Calculated properties

GeSiTe$_{3}$ (space group P2$_{1}$/c, monoclinic)
functional: r2SCAN+rVV10
E$_{f}$: 0.00 eV/atom